Within DFT-PBEsol, Na_{Bi}⁰ in rhombohedral sodium bismuth sulfide (NaBiS₂) (R-3m, #166) (28-atom cell, from the pure elements) is found to have a formation energy of 0.89 eV. Within revPBE, the (100) surface of MoFeGa (I4mm) (5.7 Å film) (remark: doubtful) is found to have a density of states within about 0.2 eV of the Fermi level of 1.189 states/eV per atom. Sb_{Ge} in zinc-blende Si₀.₅Ge₀.₅ (1 in 16) was studied in DFT-PBE, where its substitution energy equals 1.13 eV. Within MACE-MPA-0 (machine-learned potential), the (110) surface of AgGaO2 (I-42d) (3.6 Å film) is found to have a surface energy of 0.46 J/m2.